r2SCAN predicts that CdSiP2 (space group I-42d) has an electronic part of the relative permittivity at the r²SCAN level of 9.59.

r2SCAN gives Ga1 Li1 Mg6 O8 (space group P4/mmm, #123) an electronic part of the relative permittivity at the r²SCAN level of 3.20.

r2SCAN predicts that β-lead tellurite has an electronic part of the relative permittivity at the r²SCAN level of 5.13.

r2SCAN gives S2 Te1 Y2 (space group Immm, #71) an electronic part of the relative permittivity at the r²SCAN level of 6.15.

r2SCAN gives Al4 Ga2 O9 (space group P3̄c1, #165) an electronic part of the relative permittivity at the r²SCAN level of 3.35.

r2SCAN gives CuZn2GaTe4 (space group I-42m) an electronic part of the relative permittivity at the r²SCAN level of 9.37.

r2SCAN predicts that tin(IV) bromide (space group P2₁/c, #14) has an electronic part of the relative permittivity at the r²SCAN level of 3.31.

r2SCAN gives 2H-silver aluminate an electronic part of the relative permittivity at the r²SCAN level of 5.31.